{"compound": "Ca2TaO3", "space_group": "Immm", "system": "at 4 GPa", "method": "DFT (r2SCAN)", "DOS within ~0.2 eV of EF [states/eV per atom]": 0.381}
{"compound": "WFe3Si2", "space_group": "P4/mmm", "system": "at 12 GPa", "method": "vdW-DF2", "DOS within ~0.2 eV of EF [states/eV per atom]": 0.450}
{"compound": "WSbBi", "space_group": "I4/mmm", "system": "+1.6% uniaxial strain along [001], other dimensions held", "method": "r2SCAN+rVV10", "DOS within ~0.2 eV of EF [states/eV per atom]": 0.396, "total energy per atom referenced to zero strain [meV per atom]": 0.953, "uniaxial stress (+ tensile, − compressive) [GPa]": 0.916}
{"compound": "C3H3BrO2", "space_group": "Cmc2_1", "method": "r2SCAN+rVV10", "remark": "doubtful", "hole effective mass (harmonic mean over directions) [mₑ]": 6.769}
{"compound": "Sr2Fe4GeP3", "space_group": "Amm2", "method": "v2-sregTM", "DOS within ~0.2 eV of EF [states/eV per atom]": 0.562}
{"compound": "AuNCO", "space_group": "R-3", "system": "on the lattice of AgNCO", "method": "r2SCAN+D3(BJ)", "mean nearest-neighbour (NN) spacing [Å]": 1.411, "⟨d⟩ from the Au site to its 2 NNs [Å]": 2.062}
{"compound": "HgAl4As4Se", "space_group": "R3m", "system": "on the lattice of HgGa4As4Se", "method": "BLYP", "effective mass of electrons [mₑ]": 0.11}
{"compound": "SrPdAl2", "space_group": "P2_1/m", "method": "DFT (PBEsol)", "remark": "doubtful: it relaxed to a cell whose proportions differ from the given one's by over 8%", "K0 [GPa]": 57}
{"compound": "CoPt2Cu2", "space_group": "P-3m1", "system": "+2.4% uniaxial strain along [0001]", "method": "DFT (PBEsol)", "magnetization M [μB per atom]": 0.4}
{"compound": "Ta6FeBi2", "space_group": "P-62m", "method": "DFT (r2SCAN)", "mass per unit volume [g cm⁻³]": 15.39, "mean nearest-neighbour (NN) spacing [Å]": 2.689, "a [Å]": 7.491, "lattice parameter c [Å]": 3.462, "average first-shell bond length around the Ta site [Å]": 3.013}
{"compound": "Ga2AlN2P", "space_group": "P6_3mc", "method": "rev-vdW-DF2", "V/N [Å^3/atom]": 14}
{"compound": "CsFe2P2", "space_group": "I4/mmm", "method": "optB88-vdW", "remark": "doubtful: it includes the strain energy of another functional's geometry", "formation energy from the elements [eV atom⁻¹]": -0.6}
{"compound": "KZn4P3", "space_group": "R-3m", "method": "MACE-MPA-0 (machine-learned potential)", "elastic tensor component C44 [GPa]": 18.49, "Poisson's ratio (Hill)": 0.282, "longitudinal wave speed cL in a polycrystal [km s⁻¹]": 4.353, "polycrystalline transverse sound velocity [km s⁻¹]": 2.398, "θD from the mean sound velocity [K]": 290.1}
{"compound": "TiSiO4 (titanium orthosilicate)", "space_group": "Pmmm", "system": "-2% biaxial strain in the (001) plane", "method": "rigid-ion Morse (force field)", "V/N [Å^3/atom]": 9}
{"compound": "SnSi2O6", "space_group": "C222", "system": "P2 order with 67% unlike pairs", "method": "DFT (r2SCAN)", "V/N [Å^3/atom]": 16}
{"compound": "Ca2Zn4AlSi3", "space_group": "C222", "method": "DFT (PBEsol)", "formation energy from the elements [eV atom⁻¹]": -0.3}
{"compound": "Fe3GaTl2", "space_group": "P4/mmm", "method": "MS-PBEl", "remark": "doubtful", "magnetization M [μB per atom]": 1.2}
{"compound": "Bi3Se3O2", "space_group": "I4/mmm", "system": "at 6 GPa", "method": "r2SCAN+D3(BJ)", "V/N [Å^3/atom]": 21}
{"compound": "HfSe2 (hafnium diselenide)", "space_group": "P6_3/mmc", "method": "MS2", "remark": "doubtful: the gap is so narrow that the bands may be crossed or inverted", "calculated band gap Eg [eV]": 0.1, "measured": "HfSe2 (P-3m1): band gap 1.13 eV (n-type)"}
{"compound": "In5AlN3As3", "space_group": "P3m1", "method": "DFT (PBEsol)", "V/N [Å^3/atom]": 20}
{"compound": "Ag2PbSiO4", "space_group": "I-4", "method": "DFT (PBEsol)", "V/N [Å^3/atom]": 14}
{"compound": "V2MnRu3", "space_group": "P4/mmm", "method": "DFT (PBEsol)", "remark": "not the ground state", "formation energy from the elements [eV atom⁻¹]": -0.2}
{"compound": "Ag3Pd3InSb", "space_group": "Imm2", "system": "+2.4% biaxial strain in the (010) plane, other dimensions held", "method": "hybrid DFT (HSE06)", "DOS within ~0.2 eV of EF [states/eV per atom]": 0.299, "total energy per atom referenced to zero strain [meV per atom]": 13.03, "average in-plane stress (σxx + σyy)/2 (tensile > 0) [GPa]": 4.638}
{"compound": "Ru8Ga", "space_group": "I4/mmm", "method": "GAM", "calculated band gap Eg [eV]": 0.0}
{"compound": "Hf3ZrO8", "space_group": "P-1", "method": "B3LYP", "calculated band gap Eg [eV]": 5.2}
{"compound": "Ga2B3N5", "space_group": "Cm", "method": "DFT (r2SCAN)", "calculated smallest direct gap [eV]": 4.191}
{"compound": "Ag12Sn3Sb", "space_group": "Fmm2", "method": "PET-MAD-S 1.6 (machine-learned potential)", "formation energy from the elements [eV atom⁻¹]": 0.0}
{"compound": "HfTaNbWSi2", "space_group": "Ama2", "method": "r2SCAN+rVV10", "remark": "doubtful: it includes the strain energy of another functional's geometry", "formation energy from the elements [eV atom⁻¹]": -0.5}
{"compound": "LuTaSe4", "space_group": "P2/c", "system": "+5.4% shear strain between [001] and [010]", "method": "HSE12s", "calculated band gap Eg [eV]": 1.2}
{"compound": "Be8CoIrAl2", "space_group": "P-4m2", "system": "at 6 GPa", "method": "sX-LDA", "calculated smallest direct gap [eV]": 0.560, "optical transition energy (median) [eV]": 2.869}
{"compound": "Hf3Zr3PdSb2", "space_group": "P-62m", "method": "mBEEF", "formation energy from the elements [eV atom⁻¹]": -0.7}
{"compound": "Hf2ZnAl", "space_group": "Pmmm", "method": "DFT-LDA", "formation energy from the elements [eV atom⁻¹]": -0.3}